Computed values

DFT-PBEsol predicts that HfAsP (P4/nmm, no. 129) has a DOS within ~0.4 eV of EF of 0.325 states/eV per atom. r²SCAN+SOC predicts that CaSn2Sb (P4/mmm) has a DOS within ~0.4 eV of EF of 0.470 states/eV per atom.